DFT results

With HSEsol, we obtain for Ca2PdN2 (calcium palladium nitride) (Cmc21) a calculated band gap of 2.46 eV.
Calculations on the Sc-Tc-Sn compound ScTcSn4 (I4/mcm) with r²SCAN yield a calculated band gap of 0.00 eV.
With r2SCAN+U, we obtain for AgNiCo3O8 (silver nickel cobalt oxide) (C2/m) a calculated band gap of 0.54 eV.
With HSE, we obtain for RbK2As7 (rubidium potassium arsenide) (Cc) a calculated band gap of 2.27 eV.
Calculations on ordered Sr0.5Ca0.5SO4 (Amm2) (start: r²SCAN) with GW (G0W0@r2SCAN) yield a calculated band gap of 9.47 eV.
With r²SCAN, we obtain for ZnAl3TiN5 (P63mc) a calculated band gap of 1.43 eV.
Calculations on Fr2TeAt6 (Fm-3m) with HSE yield a calculated band gap of 1.18 eV.
With HSE, we obtain for AgIrO2 (silver iridium oxide) (R-3m) a calculated band gap of 1.60 eV.
With HSE, we obtain for BaPa2O6 (barium protactinium oxide) (P4/mmm) a calculated band gap of 4.92 eV.
Calculations on the Lu-Co-Al compound LuCoAl (R-3m) with r²SCAN yield a calculated band gap of 0.00 eV.
Calculations on Ba2PtH6 (Cmce) with DD-r2SCANH with spin-orbit coupling yield a calculated band gap of 3.04 eV.
When Zr2Si (I4/mcm) is measured, the band gap is 0 eV (tetragonal, metallic, no gap). With GGA-PBE, we obtain for Zr2Si (I4/mcm) a calculated band gap of 0.00 eV.
With r2SCAN+U, we obtain for SrMnSi2O6 (C2/c) a calculated band gap of 3.81 eV.
With DD-RSH-CAM with spin-orbit coupling, we obtain for CsZnSb (P63/mmc) a calculated band gap of 1.02 eV.
With HSE, we obtain for magnesium dimolybdate (C2) a calculated band gap of 5.68 eV.
Calculations on ordered Ta0.75Nb1.25N3 (Pm) with r²SCAN yield a calculated band gap of 0.00 eV.